crystal	space group	system	theory	remark	result	experiment
F<sub>4</sub>KY	R-3m, No. 166	-	WC	doubtful	hole effective mass m<sub>h</sub>* harmonically averaged over directions 4.333 m₀	-
InN<sub>4</sub>Sc<sub>2</sub>Y	R3m, No. 160	+1.5% biaxial strain in the (0001) plane, other dimensions held	DFT (PBE)	doubtful	hole effective mass m<sub>h</sub>* harmonically averaged over directions 0.559 m₀	-
HfO<sub>6</sub>SiZr	P2, No. 3	+4.5% uniaxial strain along [010], other dimensions held	DFT (PBEsol)	doubtful	hole effective mass m<sub>h</sub>* harmonically averaged over directions 2.381 m₀; strain energy per atom 13.89 meV/atom	-
Cs<sub>2</sub>HgS<sub>2</sub>	Pbam, No. 55	-	PBE+D3(BJ)	-	hole effective mass m<sub>h</sub>* harmonically averaged over directions 3.002 m₀	-
8H-ZnS	P63mc	-1% biaxial strain in the (0001) plane	GLLB-SC	-	hole effective mass m<sub>h</sub>* harmonically averaged over directions 0.475 m₀	unstrained ZnS (phase not stated): hole mass 0.58 m_e
PbS<sub>2</sub>Zn	P3m1, No. 156	-	GLLB-SC	-	hole effective mass m<sub>h</sub>* harmonically averaged over directions 0.593 m₀	-
Cd<sub>5</sub>SSe<sub>4</sub>	R3m, No. 160	-	DFT (PBE)	-	hole effective mass m<sub>h</sub>* harmonically averaged over directions 0.183 m₀	-
NaLiC2	Imm2	+3% biaxial strain in the (010) plane	PBE+D4	-	hole effective mass m<sub>h</sub>* harmonically averaged over directions 1.724 m₀; strain energy per atom 3.907 meV/atom; mean in-plane stress (negative in compression) 1.254 GPa	-
AgCl<sub>4</sub>Cu<sub>3</sub>	P-43m, No. 215	-	GFN1-xTB (tight binding)	doubtful	hole effective mass m<sub>h</sub>* harmonically averaged over directions 2.877 m₀	-
O<sub>2</sub>Sn	P6<sub>2</sub>22, No. 180	-	AM05	doubtful	hole effective mass m<sub>h</sub>* harmonically averaged over directions 4.180 m₀	-
γ-CuI	-	-2.25% biaxial strain in the (111) plane	GFN1-xTB (tight binding)	-	hole effective mass m<sub>h</sub>* harmonically averaged over directions 0.834 m₀; strain energy per atom 8.658 meV/atom; mean in-plane stress (negative in compression) -2.091 GPa	unstrained CuI (F-43m): hole mass 1.4 m_e (from emission band temperature shift, exciton-electron collision emission)
w-BN	P6<sub>3</sub>mc, No. 186	+1.6% biaxial strain in the (11-20) plane, other dimensions held	vdW-DF-cx	-	hole effective mass m<sub>h</sub>* harmonically averaged over directions 0.690 m₀; strain energy per atom 9.870 meV/atom; mean in-plane stress (negative in compression) 16.01 GPa	-